DFT results

At the PET-OMat-S (machine-learned potential) level, Al2InN3 in P-3m1 shows a volume per atom of 9.9 A^3/atom.
Measurements on unstrained TaC (Fm-3m) find a resistivity of 25 μΩ cm (298 K). According to r2SCAN meta-GGA, rock-salt tantalum carbide in No. 225 ((001) biaxial strain, ε = +1.6%) has an electrical resistivity at 300 K of 25.1 μΩ cm.